DFT results

rev-vdW-DF2//r2SCAN+rVV10 gives the reaction O-H* + MoCl5 → O-MoCl4* + HCl at a full inhibitor layer of 1,3-dimethylimidazol-2-ylidene (bound by IMe + H* → C5H9N2*; 0.7 per nm²) on non-crystalline SiO2 with 4.1 surface OH groups per square nanometer (1.45 nm² supercell) (remark: not checked against measurements; one patch of a glass that a learned potential made; the slab has a lower form) a transition-state level, with the zero of energy at the separated reactants of -0.12 eV, an activation barrier from the adsorbed state of 1.76 eV, a ΔETS = ETS(with inhibitor) − ETS(without inhibitor), best site on each surface of 0.19 eV, a reaction energy with the products still adsorbed, referenced to the separated reactants of -0.32 eV and a net reaction energy with reactants and products at infinite separation of -0.38 eV.
r2SCAN+rVV10 predicts that the reaction O-H* + GaMe3 → O-GaMe2* + CH4 (GaMe3 = trimethylgallium) at a full inhibitor layer of aniline (bound by aniline + OH* → C6H6N* + H2O; 4.5 per nm²) on non-crystalline Al2O3 with 7.2 surface OH groups per square nanometer (1.11 nm² supercell) (remark: not checked against measurements; one patch of a glass that a learned potential made; the slab has a lower form) has a transition-state level, with the zero of energy at the separated reactants of 0.97 eV, an activation barrier from the adsorbed state of 1.39 eV, a ΔETS = ETS(with inhibitor) − ETS(without inhibitor), best site on each surface of 1.87 eV, a reaction energy with the products still adsorbed, referenced to the separated reactants of 0.19 eV and a net reaction energy with reactants and products at infinite separation of -0.95 eV.
PBE0-D3(BJ) on r2SCAN+rVV10 geometries gives the reaction Si-Si + HF → Si-F + H-Si of one molecule with one Si-Si bond in SiOₓ (amorphous, x = 1.5, cell formula Si44O66) (at one 2.34 Å bond picked as typical, with the attacked Si bonded to 2 O and 2 Si, and the leaving Si to 4 Si at angles of 96°, 97° and 104° to the bond) (remark: barely checked against measurements; the glass is a bond-switching model; other bonds change too; probably about 0.2 eV too low, to judge by coupled cluster on molecules) a transition state energy ETS (referenced to the free gas and pristine glass) of 1.53 eV and an energy barrier relative to the most stable pre-reaction complex at the bond of 1.52 eV.
rev-vdW-DF2 on r2SCAN+rVV10 geometries gives the reaction Mg-O + H2O → Mg-OH + H-O of one molecule with one Mg-O bond in glassy MgSiO3 (at one 3.04 Å bond picked as typical, with the attacked Mg bonded to 5 O, and the leaving O to 2 Si at angles of 77° and 149° to the bond) (remark: barely checked against measurements; a learned potential made the glass; other bonds change too; probably about 0.2 eV too low, to judge by coupled cluster on molecules; the search is unsure in glasses with a metal; the attacked bond doesn't fully break; counted from a lower form of the glass) a transition state energy ETS (referenced to the free gas and pristine glass) of 0.87 eV.
optB88-vdW//r2SCAN+rVV10 predicts that the reaction HfCpCl3 → C5H4Cl3Hf* + H* (by C-H scission; HfCpCl3 = trichloro(cyclopentadienyl)hafnium) at a full inhibitor layer of bis(dimethylamino)dimethylsilane (bound by SiMe2(NMe2)2 → SiC4H12N* + C2H6N*; 1.3 per nm²) on clean W(110) (1.48 nm² supercell) (remark: not checked against measurements; the inhibitors move aside, over an unknown barrier) has a transition-state level, with the zero of energy at the separated reactants of 0.86 eV, an activation barrier from the adsorbed state of 1.53 eV, a ΔETS = ETS(with inhibitor) − ETS(without inhibitor), best site on each surface of 3.06 eV and a reaction energy with the products still adsorbed, referenced to the separated reactants of 0.09 eV.
optB88-vdW//r2SCAN+rVV10 predicts that the reaction [C4H10O3P]H* + Hf(NMe2)4 → [C4H10O3P]Hf(NMe2)3* + HNMe2 (Hf(NMe2)4 = tetrakis(dimethylamido)hafnium) at a full inhibitor layer of butylphosphonic acid (bound by BuPO3H2 + OH* → PC4H10O3* + H2O; 4.5 per nm²), less one molecule per cell, on hydroxylated m-ZrO2(-111) with 4.5 bridging OH/nm² (1.33 nm² supercell) (remark: not checked against measurements; the reference layer relaxed to a lower form; the top may be a constrained point on the way into the layer) has a transition-state level, with the zero of energy at the separated reactants of -1.04 eV.
HSE06-D3(BJ)//r2SCAN+rVV10 predicts that the reaction Ru(chd)(CO)3 → Ru(chd)(CO)2* + CO (Ru(chd)(CO)3 = tricarbonyl(1,3-cyclohexadiene)ruthenium) at a full inhibitor layer of acetylacetone (enol) (bound by Hacac + NH2* → C5H7O2* + NH3; 3.4 per nm²), less one molecule per cell, on amorphous Si3N4 with 4.3×10¹⁴ cm⁻² NH2 and 4.3×10¹⁴ cm⁻² NH (1.16 nm² supercell) (remark: not checked against measurements; a lower path may exist; from a constrained structure, not a true saddle; its edge-sharing tetrahedra may be unusually reactive; one patch of a glass that a learned potential made; the slab has a lower form) has a transition-state level, with the zero of energy at the separated reactants of 1.77 eV, an activation barrier from the adsorbed state of 2.53 eV and a ΔETS = ETS(with inhibitor) − ETS(without inhibitor), best site on each surface of 0.97 eV.
HSE06-D3(BJ)//r2SCAN+rVV10 gives the reaction O-H* + Hf(MeCp)2Me(OMe) → O-Hf(MeCp)2Me* + MeOH (Hf(MeCp)2Me(OMe) = methoxo(methyl)bis(methylcyclopentadienyl)hafnium) at a full inhibitor layer of butanethiol (bound by BuSH + OH* → C4H9S* + H2O; 3.3 per nm²) on non-crystalline HfO2 with 6.7 surface OH groups per square nanometer (1.19 nm² supercell) (remark: not checked against measurements; a surface atom is drawn up, over an unknown barrier; an unconfirmed saddle; one patch of a glass that a learned potential made) a transition-state level, with the zero of energy at the separated reactants of 0.64 eV, an activation barrier from the adsorbed state of 1.73 eV and a ΔETS = ETS(with inhibitor) − ETS(without inhibitor), best site on each surface of 1.49 eV.
r2SCAN+rVV10 gives the reaction [C4H9S]* + Mo(MeCp)(CO)2(NO) → [C4H9S]Mo(MeCp)(CO)(NO)* + CO (Mo(MeCp)(CO)2(NO) = dicarbonyl(methylcyclopentadienyl)(nitrosyl)molybdenum) at a full inhibitor layer of butanethiol (bound by BuSH → C4H9S* + ½ H2; 5.9 per nm²), less one molecule per cell, on clean Mo(110) (1.54 nm² supercell) (remark: not checked against measurements; from a constrained structure, not a true saddle; the top may be a constrained point on the way into the layer) a transition-state level, with the zero of energy at the separated reactants of 1.47 eV.
optB88-vdW//r2SCAN+rVV10 gives the reaction Mo(NtBu)2(NMe2)2 → Mo(NtBu)2(NMe2)* + NMe2* (Mo(NtBu)2(NMe2)2 = bis(tert-butylimido)bis(dimethylamido)molybdenum) at a full inhibitor layer of 3-hexyne (bound by hexyne → C6H9* + ½ H2; 2.8 per nm²) on TiN (100), bare (1.78 nm² supercell) (remark: not checked against measurements; an unconfirmed saddle; its electronic state is in doubt; the inhibitors move aside, over an unknown barrier) a transition-state level, with the zero of energy at the separated reactants of 1.36 eV, an activation barrier from the adsorbed state of 2.34 eV and a ΔETS = ETS(with inhibitor) − ETS(without inhibitor), best site on each surface of 3.98 eV.
rev-vdW-DF2 on r2SCAN+rVV10 geometries gives the reaction Si-O + NH3 → Si-NH2 + H-O of one molecule with one Si-O bond in amorphous fluorinated silicon oxide (SiOF) with 7 at.% fluorine (simulation cell Si36F8O68) (at a typical Si–O–Si linkage of 141°, breaking bond 1.62 Å, target Si bonded to 4 O, leaving O to 2 Si) (remark: barely checked against measurements; the glass is a bond-switching model; probably about 0.2 eV too low, to judge by coupled cluster on molecules) a transition state energy ETS (referenced to the free gas and pristine glass) of 1.46 eV and an energy barrier relative to the most stable pre-reaction complex at the bond of 1.87 eV.
rev-vdW-DF2//r2SCAN+rVV10 gives the reaction RuCpEt(CO)2 → Ru(C5H5)Et(CO)* + CO* (RuCpEt(CO)2 = dicarbonyl(cyclopentadienyl)(ethyl)ruthenium) at a full inhibitor layer of acetylacetone (enol) (bound by Hacac → C5H7O2* + ½ H2; 2.5 per nm²) on clean Ru(0001) (1.57 nm² supercell) (remark: not checked against measurements; from a constrained structure, not a true saddle; the inhibitors move aside, over an unknown barrier) a transition-state level, with the zero of energy at the separated reactants of 1.00 eV, an activation barrier from the adsorbed state of 1.69 eV and a ΔETS = ETS(with inhibitor) − ETS(without inhibitor), best site on each surface of 3.65 eV.
optB88-vdW//r2SCAN+rVV10 gives the reaction MoCl5 → MoCl4* + Cl* at a full inhibitor layer of acetylacetone (enol) (bound by Hacac → C5H7O2* + ½ H2; 2.4 per nm²), less one molecule per cell, on clean Pt(111) (1.67 nm² supercell) (remark: not checked against measurements) a transition-state level, with the zero of energy at the separated reactants of -2.09 eV, a ΔETS = ETS(with inhibitor) − ETS(without inhibitor), best site on each surface of 0.25 eV and a reaction energy with the products still adsorbed, referenced to the separated reactants of -2.33 eV.
optB88-vdW//r2SCAN+rVV10 predicts that the reaction [C4H9S]* + Hf(NEtMe)4 → NEtMe* + [C4H9S]Hf(NEtMe)3* (Hf(NEtMe)4 = tetrakis(ethylmethylamido)hafnium) at a full inhibitor layer of butanethiol (bound by BuSH → C4H9S* + ½ H2; 6.1 per nm²), less one molecule per cell, on clean Cu(111) (1.48 nm² supercell) (remark: not checked against measurements; a higher saddle may lie on the way; a surface atom is drawn up, over an unknown barrier; an inhibitor lifts off the surface, over an unknown barrier; an unconfirmed saddle) has a transition-state level, with the zero of energy at the separated reactants of 1.09 eV and an activation barrier from the adsorbed state of 2.02 eV.
r2SCAN on r2SCAN+rVV10 geometries predicts that the reaction Si-H + CH3OH → Si-OCH3 + H2 of one molecule with one Si-H bond in a-SiN:H with 20 at.% H (Si44N62H26 model) (single 1.47 Å bond chosen as typical, d(Si–H) = 1.47 Å and d(Si–N) = 1.69, 1.70, 1.71 Å at the attacked Si, leaving H coordinated to 1 Si) (remark: barely checked against measurements; the glass is a bond-switching model; probably about 0.2 eV too low, to judge by coupled cluster on molecules) has a transition state energy ETS (referenced to the free gas and pristine glass) of 2.23 eV and an energy barrier relative to the most stable pre-reaction complex at the bond of 2.77 eV.
HSE06-D3(BJ)//r2SCAN+rVV10 gives the reaction Ru(chd)(CO)3 → Ru(chd)(CO)2* + CO (Ru(chd)(CO)3 = tricarbonyl(1,3-cyclohexadiene)ruthenium) on amorphous MoO3 with 4.1 OH per nm² (a model of molybdenum's native oxide) (1.46 nm² cell) (remark: r2SCAN+rVV10 missed its lab check on barriers; from a constrained structure, not a true saddle; one patch of a glass that a learned potential made) a transition-state level, with the zero of energy at the separated reactants of 0.21 eV.